Calculated properties

- bare W(110) versus amorphous Si3N4 with 4.3 NH2 and 4.3 NH per nm², initial uptake of bis(cyclopentadienyl)dimethylhafnium after the inhibitor bis(dimethylamino)dimethylsilane (100 Pa; a full layer wherever it stays), precursor at 10 Pa: transition-state theory on optB88-vdW//r2SCAN+rVV10 (no better than guessing on published processes) (remark: r2SCAN+rVV10 missed its lab check on sticking probabilities; first steps on ideal surfaces, not a film's selectivity; one patch of a glass that a learned potential made; the limits are for a further step that takes 1 s or no time; the slab has a lower form; this approach missed its lab check on selectivity; uptake on W(110) is rough) lower bound on the base-10 logarithm of the uptake rate on W(110) relative to Si₃N₄ at 150 °C -21.2, lower bound on the base-10 logarithm of the uptake rate on W(110) relative to Si₃N₄ at 250 °C -19.7, lower bound on the base-10 logarithm of the uptake rate on W(110) relative to Si₃N₄ at 350 °C -18.7, upper bound for the uptake rate on W(110) relative to that on Si₃N₄, as log10, at 150 °C -14.9, upper bound for the uptake rate on W(110) relative to that on Si₃N₄, as log10, at 250 °C -12.2, upper bound for the uptake rate on W(110) relative to that on Si₃N₄, as log10, at 350 °C -10.4